Computed values

Measurements on unstrained Bi2Se3 (R-3m) find a static permittivity of 113 (in the basal plane). According to PBEsol, Bi2Se3 [P21/m] (-4.5% biaxial strain in the (100) plane, other dimensions held) (remark: doubtful) has a static dielectric constant ε0 of 46.6. According to PBEsol, ordered Mg0.5Hg0.25Zn0.25Se0.25Te0.75 [#8] has a compression modulus of 42 GPa. According to HISS, MgZr3N [Pmmm] (-1.2% biaxial strain in the (100) plane) has a near-Fermi-level density of states (DOS, window half-width ≈ 0.2 eV) of 0.325 states/eV per atom, an E_strain of 4.535 meV/atom and an average in-plane stress (tensile positive) of -3.272 GPa. According to HSE06+D3, Li2TeI4Br2 [#5] has a density of 4.379 g/cm3, a mean NN distance of 2.794 angstrom, a length of lattice vector a of 7.132 angstrom, a b of 12.30 angstrom, a cell parameter along the c axis of 6.994 angstrom and a lattice parameter β (conventional cell) of 91.07 degrees. According to HSE06, Ta3NiPt [Fmm2] has a theoretical bandgap energy of 0.00 eV. At the PBEsol level, Zn2AuLuY2 [#164] shows a lowest zone-center optical phonon frequency (negative if imaginary) of 45.70 cm⁻¹. At the LDA level, AcAgOSe [P4/nmm] (+1.5% biaxial strain in the (110) plane, other dimensions held) shows a theoretical bandgap energy of 0.90 eV. At the PBEsol level, Cu4AuZr [#216] shows a ΔEf of -0.30 eV atom⁻¹. According to rev-vdW-DF2, HfSnS2Se2 [P-3m1] (-1.5% biaxial strain in the (0001) plane, other dimensions held) has an E_strain of 5.171 meV/atom and an average in-plane stress (tensile positive) of -2.171 GPa. At the HSE06 level, ordered Ba2Mg0.5Zn0.5 [#123] shows a ΔEf of -0.09 eV atom⁻¹. According to r²SCAN+D3(BJ)-ATM+SOC, HfPdCuIn [F-43m] (+1.5% biaxial strain in the (110) plane) has a mean atomic volume of 16.9 A^3/atom. According to HSE06, Ta2TiSb [#40] (remark: doubtful: it includes the strain energy of another functional's geometry) has a ΔEf of -0.29 eV atom⁻¹. According to PBEsol, ordered Rb0.5K0.5TlBr0.5Cl1.5 [#6] has a Hill shear modulus of 8.05 GPa, a Hill Young's modulus EH of 21.21 GPa, a highest Gamma-point phonon wavenumber of the calculated cell of 145.6 cm⁻¹, an E_mix (ref. RbKTl2Cl4 and RbKTl2Br4, both P2/m) of 1.560 meV/atom, a VRH Poisson's ratio of 0.317 and a polycrystalline longitudinal elastic wave velocity vl of 2.591 km/s. At the r²SCAN+D3(BJ) level, Li2RaSnSe4 [I-42m] shows a me* of 0.48 m_e. At the PBEsol level, Ni2PtMn [#123] shows a ΔEf of -0.20 eV atom⁻¹. According to HSE06, Ga2ZnSTe2Se [#1] has a theoretical bandgap energy of 1.76 eV.